DFT results

single adsorbed tungsten atom on (110)-oriented copper strained 1.5% in biaxial tension by r2SCAN+rVV10 (remark: functionals disagree on its spin) → d_min(adatom–Cu) at the saddle point of the lowest-energy hopping path 2.44 Å, adatom z coordinate at the saddle point of the easiest hop, with the clean surface's topmost atom at z = 0 0.99 Å, Bader charge at the transition state of the lowest-barrier hop 0.31 e, Hirshfeld spin moment (absolute value) of the diffusing adatom at the top of the lowest hopping barrier 2.57 μ_B